Computed values

crystal & symmetry & case & functional & remark & formation energy E$_f$ [eV] \\
\hline
rubidium lithium palladium fluoride (RbLiPdF$_6$) & #149 & neutral vacant fluorine site, 27-atom cell, from the pure elements & r2SCAN meta-GGA & - & 2.76 \\
potassium manganese oxide (K$_3$Mn$_2$O$_8$) & #166 & neutral vacant oxygen site (2-fold site), 26-atom cell, from the pure elements & r2SCAN+rVV10 & - & 2.59 \\
scandium zirconium tin carbide (ScZrSnC) & #164 & neutral vacant tin site, 32-atom cell, from the pure elements & SOGGA & doubtful: it includes the strain energy of another functional's geometry & 2.61 \\
ordered Cd$_{0.4}$Hg$_{0.6}$S$_{0.2}$Te$_{0.8}$ & #8 & neutral vacant mercury site (site 3 of 3), 30-atom cell, from the pure elements & mBEEF & - & 1.70 \\
Ru$_2$Rh$_3$CoAl$_6$ intermetallic & #139 & neutral vacant rhodium site (8-fold site), 24-atom cell, from the pure elements & rev-vdW-DF2 & doubtful: it includes the strain energy of another functional's geometry & 2.49 \\
Cu4In3Sn & Pmm2 & neutral In-on-Sn antisite, 32-atom cell, from the pure elements & DFT (PBEsol) & - & 0.08 \\
HfMoCr$_4$ intermetallic & #216 & neutral vacant hafnium site, 24-atom cell, from the pure elements & DFT (PBEsol) & - & 4.15 \\
cadmium mercury selenide (Cd$_5$Hg$_2$Se$_7$) & #1 & neutral vacant mercury site (site 1 of 2), 28-atom cell, from the pure elements & r2SCAN+D3(BJ)-ATM & - & 2.63 \\
lead cadmium tin telluride (PbCdSn$_2$Te$_4$) & #10 & neutral vacant tin site (site 1 of 2), 32-atom cell, from the pure elements & SOGGA & doubtful: it includes the strain energy of another functional's geometry & 1.16 \\
RaAg2SnS4 & I222 & neutral S vacancy, 32-atom cell, from the pure elements & DFT (PBEsol) & - & 1.44 \\
cesium lithium hafnium selenide (Cs$_2$Li$_2$HfSe$_4$) & #21 & neutral lithium antisite on the hafnium site, 36-atom cell, from the pure elements & DFT (PBEsol) & - & 5.24 \\
B$_4$N$_3$P & #38 & neutral phosphorus antisite on the boron site (next to 2 N), 64-atom cell, from the pure elements & r2SCAN+rVV10 & - & 6.38 \\
Pb$_2$SnSeTe$_2$ & #156 & neutral native tellurium interstitial, 24-atom cell, from the pure elements & HSE06 hybrid DFT & doubtful: it includes the strain energy of another functional's geometry & 2.42 \\
Y$_2$HfRh$_2$ intermetallic & #127 & neutral vacant rhodium site, 30-atom cell, from the pure elements & DFT (PBEsol) & - & 2.27 \\
Ca2NbPt3Ge4 & P-4m2 & neutral Ge vacancy (site 1 of 3), 30-atom cell, from the pure elements & HSE06 hybrid DFT & doubtful: it includes the strain energy of another functional's geometry & 1.08 \\
Ni$_2$Cu$_7$ intermetallic & #189 & neutral copper antisite on the nickel site, 27-atom cell, Ni-rich & HSE06 hybrid DFT & doubtful: it includes the strain energy of another functional's geometry & -0.44 \\
magnesium yttrium sulfide (MgY$_2$S$_4$) & #36 & neutral fluorine interstitial, 42-atom cell, from the pure elements & DFT-LDA & doubtful: it includes the strain energy of another functional's geometry & -2.49 \\
ordered Mg$_{2.5}$Zn$_{0.5}$In & #12 & neutral vacant indium site, 32-atom cell, from the pure elements & SCAN+rVV10 & doubtful: it includes the strain energy of another functional's geometry & 1.02 \\
NbWMo2Se8 & Imm2 & neutral Se vacancy (site 4 of 4), 24-atom cell, from the pure elements & GAM & doubtful: it includes the strain energy of another functional's geometry & 2.03 \\
1T-PdSe$_2$ & - & neutral palladium antisite on the selenium site, 27-atom cell, Se-rich & r2SCAN meta-GGA & doubtful: it includes the strain energy of another functional's geometry & 1.32 \\
LaCu2Zn10 & P-1 & neutral O interstitial, 26-atom cell, from the pure elements & DFT (PBEsol) & - & -2.33 \\
strontium platinum gallium antimonide (Sr$_2$Pt$_4$Ga$_3$Sb) & #115 & neutral antimony antisite on the gallium site (5-fold site), 30-atom cell, from the pure elements & MACE-MPA-0 (machine-learned potential) & - & 0.28 \\
Ga$_3$BNP$_3$ & #38 & neutral vacant phosphorus site (next to 2 B), 32-atom cell, from the pure elements & HSE06 hybrid DFT & doubtful: it includes the strain energy of another functional's geometry & 4.16 \\
lanthanum copper germanide (La$_2$Cu$_3$Ge) & #69 & neutral vacant lanthanum site (next to 8 Cu and 4 Ge), 36-atom cell, from the pure elements & PET-OMat-S (machine-learned potential) & - & 3.30 \\
ordered Sc$_5$Sb$_{1.5}$As$_{1.5}$ & #189 & neutral native antimony interstitial, 32-atom cell, from the pure elements & DFT (PBEsol) & - & -1.43 \\
tin silicide (Sn$_5$Si$_7$) & #25 & neutral vacant silicon site (site 3 of 7), 24-atom cell, Sn-rich & DFT (PBEsol) & - & 2.26 \\
CaMgAl intermetallic & #12 & neutral vacant aluminum site, 36-atom cell, from the pure elements & vdW-DF-C09 & - & 1.26 \\
ordered Sn$_{0.125}$Ge$_{0.875}$ & #115 & neutral vacant tin site, 32-atom cell, Ge-rich & HSE06 hybrid DFT & doubtful: it includes the strain energy of another functional's geometry & 3.12 \\
zirconium carbide (Zr$_2$C) & #164 & neutral vacant carbon site, 27-atom cell, C-rich & r2SCAN+SOC & - & 2.86 \\
Hf$_3$NbV$_8$ intermetallic & #8 & neutral vacant hafnium site (next to 3 Hf, 1 Nb and 12 V), 36-atom cell, from the pure elements & r2SCAN+rVV10+SOC & doubtful: it includes the strain energy of another functional's geometry & 4.06 \\
Hf$_6$PdIn$_2$ intermetallic & #189 & neutral indium antisite on the hafnium site (13-fold site), 27-atom cell, from the pure elements & r2SCAN+SOC & - & 0.43 \\
palladium indium germanide (Pd$_5$InGe) & #123 & neutral vacant germanium site, 28-atom cell, from the pure elements & PET-MAD-S 1.6 (machine-learned potential) & - & 3.42 \\